| Crystal | Case | Theory | Remark | Result |
|---|---|---|---|---|
| pristine AlN(10-10) | ordered monolayer of the amine C4H11N (R-NH2 → RNH2*, R = butyl), 3.24 molecules per nm², 1 per cell | rev-vdW-DF2 | protons moved, so the layer isn't quite the equation's product | gauche defect count of the molecular tails 0 per cell; average number of bonds between adsorbate and surface, N_b 1 per molecule; N_ads–Al_surf bond distance 1.82 Å |
| clean Pt(111) single-crystal surface | ordered monolayer of the thiol C6H5F9S (R-SH → RS* + ½ H2, R = 1H,1H,2H,2H-perfluorohexyl), 2.5 molecules per nm², 1 per cell | rev-vdW-DF2 | - | gauche defect count of the molecular tails 0 per cell; average number of bonds between adsorbate and surface, N_b 2 per molecule; average S–Pt bond length (molecule–surface) 2.31 Å |